Computed values

According to r2SCAN+rVV10, the band of the bend of SiH bonded to three Si (2 modes per cell) beside the reacting site before the step H2O(g) → OH* + H* (at two bonded surface atoms (bare Si and bare Si)) on otherwise H-covered Si(110) (1.3 nm² cell) has a harmonic vibrational frequency of the band's lowest mode of 619 1/cm and a highest harmonic frequency in the band of 632 1/cm.

According to r²SCAN, the substitutionally Ag-doped Σ5 (310)[001] symmetric tilt GB in fcc Cu (one Ag atom per 0.20 nm² of GB area, tension normal to the GB at 0 K, lateral lattice parameters fixed, 40-site bicrystal, minimum width 3.6 Å, GB spacing 12 Å, strain relative to the length of the clean bicrystal) has a d(Cu–Cu) of the most-stretched pair at ε = 0% of 2.48 Å and a maximum void radius (center to nearest nucleus) at 0% strain of 2.0 Å.

According to HSE06//r2SCAN+rVV10, the removal of one surface atom as CO2(g) on initially bare 4H-SiC(11-20), after adsorbing 7.5 O per nm² (1.07 nm² cell) (remark: not checked against measurements; a rebuilt layer, which a real surface needn't reach; an upper bound) has a removal energy at the easiest site found, with any ligands taken from the surface of 4.94 eV.

According to LAK on r2SCAN geometries, a Ga atom (bonded to 5 O; 3.16 Å from the defect) at an O vacancy holding one H (charge +1; as H on metal; the missing O was bonded to 3 Ga; nearest metals Ga at 1.5 Å, Ga at 1.9 Å, Ga at 3.4 Å, Ga at 3.6 Å and Ga at 3.6 Å) in a-In-Ga-O (cation ratio In:Ga = 1:5) (remark: such values missed their lab check; a learned potential made the glass; includes a lasting rearrangement of the glass; the sign means little, as η is near 1) has a C_Q (e²qQ/h) of ⁷¹Ga of -15.2 MHz.

At the HSE06 level, Sn on Zn's site in ZnTe [F-43m] (net spin 0 μB at charge +2 and 1 μB at charge +1) shows a mass-weighted lattice relaxation ΔQ between the +2 and +1 charge states of 3.28 amu^½ Å and a largest atomic displacement between the +2 and +1 charge states of 0.12 Å.

According to PBEsol ΔSCF on r2SCAN+rVV10 geometries, a C atom (in a molecule with no bond to the surface; bonded to 3 H and C) of intact adsorbed Si(nPr)(OMe)3 on α-cristobalite SiO2(101) with 4.9 single silanols per nm² (coverage 0.61 per nm²) (remark: not checked against measurements) has a core-level C 1s binding-energy shift (relative to C bonded to 3 H and C in gaseous Si(nPr)(OMe)3) of 0.60 eV.

According to LAK on r2SCAN geometries, an In atom (neighbours O at 2.08, 2.11, 2.24, 2.26, 2.27 and 2.29 Å; nearest metal In at 3.07 Å; 2.6 Å from the defect) at interstitial H (charge +1; as a hydroxyl; nearest metals In at 2.4 Å, Zn at 2.5 Å, In at 2.6 Å, In at 2.7 Å and In at 3.0 Å) in amorphous In-Ga-Zn-O (In:Ga:Zn = 5:1:6) (remark: such values missed their lab check, which had only other elements; a learned potential made the glass) has a QCC C_Q for In-115 of -239 MHz and a quadrupolar asymmetry parameter ηQ of 0.24.

According to PBE0-D3(BJ)//ωB97X-D3(BJ), the gas-phase ligand exchange Rh(EtCp)(chd) + AlH3 → RhH(chd) + AlH2(EtCp) (chd: 1,3-cyclohexadiene) (remark: not checked against measurements) has a 298 K enthalpy of the transition structure for elementary step 1 of 2 on the singlet PES relative to infinitely separated reactants of 2.7 kJ mol⁻¹.

According to RPBE//rev-vdW-DF2, CH3NHCCH* → CH3NCCH* + H* on Al/Cu-terminated θ-CuAl2(101) (remark: not checked against measurements) has a reaction energy for separately adsorbed reactants and products of 0.59 eV.

At the r2SCAN with half a core hole level, an O atom (neighbours Ga at 1.91 Å (which has 4 O), Zn at 1.97 Å (3 O), Zn at 2.15 Å (4 O), In at 2.16 Å (5 O)) in amorphous In-Ga-Zn-O (In:Ga:Zn = 1:3:2) (sample 8, generated by quenching, no defect introduced, smeared by 1 eV, energy axis anchored to the peak position measured for ZnO) (remark: such values missed their lab check; a learned potential made the glass) shows an E_onset (O K-edge, σ = 0.25 Mb) of 532.26 eV, a centre of gravity of the oxygen K-edge X-ray absorption spectrum over 528–548 eV of 538.86 eV, an oxygen K-edge absorption peak energy (1st of 2 peaks) of 535.8 eV and an O K-edge NEXAFS peak energy (2nd peak out of 2) of 539.0 eV.

At the LC-ωPBE-D3(BJ)/SMD//B3LYP-D4 level, Si-O bond breaking by H2F3⁻ in the water-solvated Si(CH3)(OH)2-OSiH3 cluster model of a low-permittivity organosilicate (plus 3 explicit H2O, etchant conc. 1 M, proceeding associatively) (remark: this method missed its lab check) shows a relative Gibbs energy of the post-reaction complex (25 °C, separated reactants as zero) of 17.3 kJ mol⁻¹.

At the RPBE//r2SCAN+rVV10 level, the ligand transfer F* + SiCl3(CH3) → Cl* + SiFCl2(CH3), which hands Cl to a top Al atom (originally bonded to 2 O and 2 F) on fluorinated alpha-Al2O3(0001), 10.2 F/nm² (1.37 nm² supercell) (remark: not checked against measurements; the starting site has a lower form) shows an adsorption energy before reaction (negative if bound) of 0.47 eV, a reaction energy ΔE = E(separated products) − E(separated reactants) of -0.20 eV, a reaction energy with products still adsorbed, relative to the separated reactants of 0.68 eV and an E_des(product) of -0.88 eV.

According to HSE06, V_Ge near the interface of SiO2 on strain-relaxed Si0.25Ge0.75(001) (distance into Si0.25Ge0.75 from interface 2: 6.1 Å, first coordination shell of 3 Ge and 1 Si) (remark: one site in one model; a nearby site is lower; a lower state of another sort isn't counted; this method missed its lab check) has an Et − Ev (-1/-2), Si0.25Ge0.75 of 0.61 eV, a depth of the (-1/-2) level below the Si0.25Ge0.75 conduction band minimum of 0.22 eV, an Et − Ev (-1/-2), a-SiO2 of 4.98 eV, a depth of the (-1/-2) defect level below the conduction band edge of amorphous SiO2 of 2.49 eV, an Et − Ev (-2/-3), Si0.25Ge0.75 of 0.80 eV and a depth of the (-2/-3) level below the Si0.25Ge0.75 conduction band minimum of 0.03 eV.

At the GGA-PBEsol level, the band of the bend of SiH bonded to three Ir (the lower in wavenumber of 2 such; one mode per cell) at the reacting site after the step SiH3* → SiH2* + H* (earlier: SiH4 dissociates at its bond to H) on clean (111) surface of iridium (1.0 nm² surface cell) (remark: such values missed their lab check in r2SCAN+rVV10; one H had left the Si atom beforehand, which the equation doesn't show; the product may have lower forms) shows a vibrational frequency in the harmonic approximation of 529 1/cm.

According to LC-ωPBE-D3(BJ)/SMD//B3LYP-D4 with no outer waters, the aqueous conversion of [Zr(C7H4O3)(H2O)6]²⁺ (square antiprismatic, singlet, ligand bound by 1 carboxyl O and 1 phenolic O) to [Zr(C7H5O3)(OH)(H2O)5]²⁺ (dodecahedral, singlet, ligand bound by 2 carboxyl O, protonated at phenolic O) (balanced by liquid water; ligand, in any protonation state: salicylate) (remark: not checked against measurements) has a ΔG° at 25 °C of 8.9 kJ mol⁻¹.

At the ωB97X-D3(BJ) level, the transition state of the gas-phase ligand exchange MoO2I2 + Al(N(CH3)2)3 → MoO2(N(CH3)2)I + Al(N(CH3)2)2I (step 1 of the 2-step singlet mechanism) shows an Al-I bond distance (bond that forms during the reaction) of 3.55 Å and an Al–I Mayer BO (bond made in the reaction) of 0.04.

According to PBEsol on r2SCAN geometries, Sb on Ti's site in amorphous TiN (mean over sites) (remark: not checked against measurements; a learned potential made the glass; sites were chosen for an easy hop of the host's atom) has a ΔE‡ for the hop into a neighboring Ti vacancy of 0.41 eV.

At the harmonic transition-state theory on rev-vdW-DF2 level, the surface step Al(C2H5)3I* + Cu* → Al(C2H5)2I* + Cu(C2H5)* on the Al/Cu-terminated (001) surface of η2-CuAl, indexed with axes b < c < a (remark: this method missed its lab check on barriers; the path's real top is probably higher; only an estimate, as no saddle converged) shows a log₁₀(k1/s⁻¹), forward step, per site with θ = 1 for each adsorbed reactant, T = 200 °C of 5.0, a log₁₀(k1/s⁻¹), forward step, per site with θ = 1 for each adsorbed reactant, T = 300 °C of 6.4, a log₁₀(k1/s⁻¹), forward step, per site with θ = 1 for each adsorbed reactant, T = 400 °C of 7.3 and a common logarithm of the rate constant of the back reaction in s⁻¹ per site, at 300 °C and unit coverages of -1.1.

According to PBEsol ΔSCF on r2SCAN+rVV10 geometries, an N atom (in C4H12HfN2; bonded to 2 C and Hf, and to Hf of the surface) of the adsorbed product of the step O-H* + O-Hf(NMe2)3* → (O)2Hf(NMe2)2* + HNMe2 (earlier: Hf(NMe2)4 binds at O-H and loses NMe2 as HNMe2) on amorphous HfO2 bearing 6.7 OH groups per square nanometer (0.84 nm⁻² coverage) (remark: not checked against measurements; one small patch, and a learned potential made the glass; the product may have lower forms) has a N 1s binding energy shift relative to N bonded to 2 C and one Hf in gas-phase TDMAH of -0.74 eV.

According to LAK on r2SCAN geometries, an O atom (bonded to 1 In, 1 Ga and 2 Zn; 3.16 Å from the defect) at an O vacancy with two H 3.6 and 3.9 Å away (charge +2; as one H on metal and a hydroxyl; the missing O was bonded to 1 In and 3 Zn; the metals nearest to the vacant site are Zn at 1.7 Å, Zn at 2.2 Å, Zn at 2.2 Å, In at 2.5 Å and Zn at 3.0 Å) in amorphous In-Ga-Zn-O (In:Ga:Zn = 2:1:3) (remark: such values missed their lab check; a learned potential made the glass) has a ¹⁷O quadrupolar coupling constant C_Q of 1.95 MHz.

At the r²SCAN level, an In atom (bonded to 6 O; 3.92 Å from the defect) at an O vacancy holding one H (charge -1; as H on metal; the missing O was bonded to 2 In and 1 Ga; nearest metals In at 1.6 Å, Ga at 1.8 Å, In at 2.5 Å, Ga at 3.1 Å and Ga at 3.3 Å) in a-In-Ga-O (cation ratio In:Ga = 1:2) (remark: not checked against measurements; a learned potential made the glass; metals trap two of the electrons, and in HSE06 such forms are almost never as stable as charge +1; without the cell's charged background, about 0.2 eV higher per unit of positive charge; with the core hole its sign may differ) shows an In 1s XPS binding energy shift (initial-state approximation) referenced to the mean of all In sites in the defect-free film of -0.50 eV and an initial-state contribution to the In 1s binding energy shift, referenced to the same atom with no defect present of 0.00 eV.

According to HISS, an O vacancy with added N near the interface of amorphous HfO2 on amorphous SiO2 (model 2) (0.3 Å into the amorphous HfO2 from interface 1) (remark: one site in one model; a metastable level in HSE06; the passivant doesn't stay bonded at the defect; a nearby site is lower; a lower state of another sort isn't counted; includes a wider rearrangement of the stack; its depth differs with its charge; the same calculation in HSE06 missed its lab check) has an Et − Ev (+4/+3), a-HfO2 of 1.88 eV.

At the HSE06-D3(BJ)//r2SCAN+rVV10 level, the ligand transfer Cl* + BBr3 → Br* + BClBr2, which hands Br to a top Cu atom (originally bonded to 3 Cl) on (110) CuCl surface (1.60 nm² supercell) (remark: not checked against measurements; the whole slab distorted, so it may not be the real surface) shows an adsorption energy before reaction (negative if bound) of -0.72 eV, a reaction energy with products still adsorbed, relative to the separated reactants of 0.01 eV and a reaction energy with the surface in its lowest-energy configuration found, separated reactants to separated products of -0.38 eV.

At the HSE06 level, V_O near the a-ZrO2/a-SiO2 interface (a-SiO2 side, 1.4 Å from interface 2, local coordination 2 Si + 1 Zr, Fermi level at the valence band maximum of a-ZrO2, O2 molecule reference) (remark: one site in one model; not checked against measurements) shows a formation energy for a defect charge of +2 of -1.67 eV, a formation energy for a defect charge of +1 of 2.52 eV and a formation energy for a defect charge of 0 of 5.60 eV.